First-principles data

| crystal | symmetry | method | mean atomic volume [A^3/atom] |
|---|---|---|---|
| monoclinic Al6MgO10 | #8 | r2SCAN | 9.3 |